DFT results

With LDA (VWN), we obtain for cubic GaRhV6 (Pm-3) a density of states within about 0.4 eV of the Fermi level of 1.151 states/eV per atom.

Calculations on monoclinic W4B3C3 (C2/m) (2/2 superlattice) with HSE06 yield a computed band gap of 0.0 eV.

With MS-PBEl, we obtain for monoclinic RuMnAs2P2 (P2/m) (1/1 superlattice) (remark: doubtful: it includes the strain energy of another functional's geometry) a formation energy of -0.4 eV per atom.

With rMS-RPBEl, we obtain for orthorhombic TiRbKCl5 (Pmmm) (1/1 superlattice) a density of states within about 0.4 eV of the Fermi level of 0.262 states/eV per atom, a spin polarisation near the Fermi level of 100 % and a largest spin moment on one atom of 0.885 μB.